[ωB97M-V//ωB97X-D3(BJ)] gas-phase protolysis TaH3Cp2 + PH3 → TaH3(PH2)Cp + CpH (remark: this method missed its lab check on transition metals' reaction enthalpies): molar reaction enthalpy Δ_rH at T = 298 K = 211.0 kJ mol⁻¹, ΔG_rxn (100 °C, 1 bar) = 192.7 kJ mol⁻¹, ΔG_rxn (200 °C, 1 bar) = 187.6 kJ mol⁻¹, ΔG_rxn (300 °C, 1 bar) = 182.5 kJ mol⁻¹, ΔG_rxn (400 °C, 1 bar) = 177.4 kJ mol⁻¹
[HSE06] HfZrO4 in Pc, tungsten dopant on a hafnium site paired with a zirconium vacancy, polar orthorhombic phase, Hf and Zr in alternate (001) planes, charge -3, spin 1/2, about C1 symmetry, nucleus: W with 7 O at 1.77 to 2.50 Å, part of the defect and with the most spin (remark: transition-metal guests' couplings missed their lab check; the orbital term is left out, and may be large; the isotropic part lacks core polarization; in a test radical the isotropic part was over 25% off the all-electron value): b(¹⁸³W) (hyperfine tensor with A∥ = a + 2b) = -33.3 MHz
[HSE06] an O vacancy holding one H in amorphous In-Ga oxide (In:Ga = 2:1) (remark: a learned potential made the glass; not checked against measurements; in r2SCAN it would probably ionise first at some sites): σ_sites of the minimum single-hop barrier for H moving from a metal to a hydroxyl, q = +1 = 0.40 eV
[r2SCAN] S at the coincidence interface of Ru(0001) with Si-terminated 3C-SiC(111), one solute atom per 0.76 nm², matched at 4:3 surface cells, rotated by 30°, SiC strained by 1.4% and 1.4% (remark: not checked against measurements; an idealized interface, with no sites tried inside the SiC): lowest segregation energy, referenced to a substitutional site in bulk Ru (negative values favour segregation) = -1.30 eV
[r2SCAN ΔSCF on r2SCAN+rVV10 geometries] Ir(111) (clean surface), Si atom (in C8H20N2Si; bonded to 2 N, and to 2 Ir of the surface) of reacted SiH2(NEt2)2 (split into C8H20N2Si (on Ir) and 2 × H (on Ir)), adsorbed at an areal density of 0.63/nm² (remark: its lab check passed, but had no case like this; other products may be lower): Si 2p3/2 core-level binding energy (CLBE, Fermi-level reference, aligned to one measured peak) = 100.29 eV
[ωB97X-D3(BJ)] the reactant complex of the gas-phase abstraction VCl4 + SiCl3 → VCl3 + SiCl4, triplet: r(V–Cl) of the scissile bond = 2.12 Å, V-Cl Mayer bond order (bond broken by the reaction) = 1.17, r_Si–Cl (bond formed during the reaction) = 3.89 Å, MBO(Si–Cl) for the bond formed during the reaction = 0.00
[HSE06] hexagonal BN, boron on the nitrogen site paired with a nitrogen vacancy, at the measured lattice, charge 0, spin 1/2, about Cs symmetry, nucleus: B with 3 B at 1.58 to 1.63 Å, part of the defect and with the most spin: e²qQ/h for ¹¹B = 4.60 MHz, quadrupolar asymmetry parameter η_Q = 0.36, net unpaired spin inside the atomic Voronoi polyhedron = 0.386 electrons, integrated s spin density inside the atomic PAW sphere = 0.007 electrons, PAW-sphere p spin population of the atom = 0.171 electrons
[HSE06 on r2SCAN geometries] InAs (F-43m) with Hg on 3.12% of the In sites (5.6×10²⁰ cm⁻³), periodic array of neutral dopants, at the undoped r2SCAN+rVV10 lattice, no spin-orbit coupling (remark: not checked against measurements): distance of E_F below the VB edge (undoped host, equal number of holes, jellium countercharge) = 0.193 eV